{"compound": "YRhO3", "space_group": "Pnma", "method": "HSE06 hybrid DFT", "calculated min. direct gap [eV]": 2.63, "calculated Eg^SOC [eV]": 2.60}
{"compound": "La3Ta3N8 (lanthanum tantalum nitride)", "space_group": "P21/c", "method": "r2SCAN meta-GGA", "calculated min. direct gap [eV]": 0.13}
{"compound": "orthorhombic Bi2O9SrTa2", "space_group": "Cmc21", "method": "G0W0 from r²SCAN (with r²SCAN's spin-orbit coupling added)", "calculated spin-orbit-corrected G0W0 minimum direct gap [eV]": 4.22, "calculated energy of the minimum direct gap above Eg in G₀W₀ with SO coupling [eV]": 0.06}
{"compound": "intermetallic WAl6", "space_group": "Cmcm", "method": "GGA-PBEsol", "shear elastic modulus [GPa]": 57, "Young's modulus of elasticity [GPa]": 146}